{"compound": "rhombohedral ordered BaSe0.5Te0.5 (11-20)", "space_group": "R-3m", "system": "4.8 Å slab", "method": "r²SCAN", "surface energy [J/m2]": 0.5}
{"compound": "SmNi2Ge2", "space_group": "I4/mmm", "system": "(100) surface, 4.1 Å film", "method": "HSE06", "remark": "doubtful: it includes the strain energy of another functional's geometry", "surface energy [J/m2]": 1.2}
{"compound": "Au5Ag2", "space_group": "C2/c", "system": "(001) surface, 3.7 Å film", "method": "GGA-PBEsol", "surface energy [J/m2]": 1.2}
{"compound": "tetragonal ZrScTe (001)", "space_group": "P4/nmm", "system": "7.9 Å slab", "method": "vdW-DF", "remark": "doubtful: it includes the strain energy of another functional's geometry", "surface energy [J/m2]": 1.0}
{"compound": "tetragonal Heusler SnRh2Fe (100)", "system": "6.1 Å slab", "method": "HSE03", "remark": "doubtful: it includes the strain energy of another functional's geometry", "surface energy [J/m2]": 1.8}
{"compound": "TiAl", "space_group": "Pmma", "system": "(010) surface, 9.7 Å film", "method": "GGA-PBEsol", "surface energy [J/m2]": 1.7}
{"compound": "Ag3Sn4", "space_group": "C2/m", "system": "(001) surface, 5.5 Å film", "method": "HSE12s", "remark": "doubtful: it includes the strain energy of another functional's geometry", "surface energy [J/m2]": 0.6}
{"compound": "marcasite-type ruthenium dinitride (100)", "system": "10.2 Å slab", "method": "GGA-PBEsol", "surface energy [J/m2]": 2.5}